Calculated properties

compound & symmetry & method & remark & mixing energy relative to Zr₃Cu₅ and Hf₃Cu₅ in the P4/mmm structure [meV per atom] \\
\hline
tetragonal Hf₂ZrCu₅ & I4/mmm & BLYP & doubtful: it includes the strain energy of another functional's geometry & -1.310 \\
tetragonal ordered Hf₀.₅Zr₂.₅Cu₅ & I4/mmm & BLYP & doubtful: it includes the strain energy of another functional's geometry & -1.641 \\